compound  symmetry  system  method  result  experimental value
ordered GaTe₀.₅Se₀.₂₅S₀.₂₅  P3m1, #156  -  PBEsol+D3  electron effective mass 0.14 electron masses  -
BiNaO₆Zr₂  Amm2, #38  -  MACE-MPA-0 (machine-learned potential)  lowest optical phonon at the zone centre (negative if imaginary) -59.42 cm⁻¹  -
F₂HY  P4/mmm, #123  -  LDA  elastic constant C13 6.30 GPa; elastic constant C33 102.9 GPa; elastic constant C44 6.96 GPa  -
F₄KMnRb  I4mm, #107  -  PBEsol+U  computed band gap 2.93 eV  -
ordered Sc₀.₅Al₀.₅N  R3̄m, #166  -  PBEsol  static dielectric constant 31.4  -
GeO₆Si₂  C2, #5  +1% biaxial strain in the (010) plane  PBE  electron effective mass 0.55 electron masses  -
AlTaO4  I-4m2  -  PBEsol  lowest optical phonon at the zone centre (negative if imaginary) 173.1 cm⁻¹  -
zinc-blende BP  F-43m  -3% biaxial strain in the (111) plane  PBE0  computed band gap 2.38 eV  unstrained BP (adamantine, F-43m): band gap = 2.0 eV (300 K)